Simulation summary

HBr adsorbed on hydroxylated bixbyite In2O3(111), with 3.4 bridging OH per nm², coverage 0.56 per nm², intact
functional: r²SCAN+rVV10
remark: at best metastable, as a reacted form is lower in r2SCAN+rVV10
minimum nonbonded Br(ads)···O(surf) distance: 2.86 Å
largest change in Br–H bond distance upon adsorption: 0.014 Å